PET-OMat-S (machine-learned potential) gives Mo<sub>4</sub>CP [I422] an E<sub>mix</sub> (ref. Mo<sub>2</sub>P and Mo<sub>2</sub>C, both I4/mcm) of 137.0 meV/atom.
r²SCAN predicts that a neutral vacancy on the lanthanum sublattice in lanthanum scandium iron oxide (La<sub>2</sub>ScFeO<sub>6</sub>) [P-1] (30-atom host supercell) (remark: not the ground state) has a largest atomic spin magnetic moment of 3.264 μ_B.
GGA-PBEsol predicts that Po<sub>4</sub>S<sub>5</sub>O<sub>3</sub> [P-43m] (remark: doubtful: the cell and its end members may not have kept one structure) has an E<sub>mix</sub> (ref. PoO<sub>2</sub> and PoS<sub>2</sub>, both Fm-3m) of 290.9 meV/atom.
LDA predicts that In2Al2PAs3 [Cmm2] has a m<sub>h</sub>* (harmonic average over directions) of 0.154 m_e.
r²SCAN gives Mg substituting for Ag (site 3 of 3) in ZrAg5 [P4/mmm] (1 in 20) an electronic DOS in a window of about ±0.4 eV centered on the Fermi energy of 0.493 states/eV per atom.
PET-OMat-S (machine-learned potential) gives intermetallic HfZrSn [P-62m] a mean atomic volume of 22.8 Å³/atom.
r²SCAN predicts that the (010) facet of intermetallic SrMg<sub>5</sub>Pd<sub>2</sub> [Immm] (d<sub>slab</sub> = 12.2 Å) (remark: doubtful) has an electronic DOS in a window of about ±0.2 eV centered on the Fermi energy of 0.486 states/eV per atom.
GGA-PBEsol gives the (100) facet of intermetallic Y<sub>2</sub>Au<sub>2</sub>Pb [P4<sub>2</sub>/mnm] (d<sub>slab</sub> = 11.9 Å) an electronic DOS in a window of about ±0.4 eV centered on the Fermi energy of 0.610 states/eV per atom.
GGA-PBEsol predicts that gold substituting for lithium in lithium lanthanum iron oxide (LiLa<sub>2</sub>FeO<sub>6</sub>) [R-3] (1/4 substitution) (remark: not the ground state; doubtful) has a calculated largest spacing between adjacent energy levels near the Fermi level of 0.555 eV.
HSE predicts that the (010) facet of intermetallic Ta<sub>3</sub>Mo [P2<sub>1</sub>/m] (d<sub>slab</sub> = 4.6 Å) (remark: doubtful: it includes the strain energy of another functional's geometry) has a γ<sub>surf</sub> of 2.82 J m⁻².
GGA-PBEsol gives intermetallic Pt<sub>4</sub>Zn<sub>3</sub>Al [Fmmm] a mean atomic volume of 14.0 Å³/atom.
r²SCAN gives rubidium cobalt oxide (Rb<sub>2</sub>CoO<sub>3</sub>) [Cmce] (remark: not the ground state) a largest atomic spin magnetic moment of 3.019 μ_B.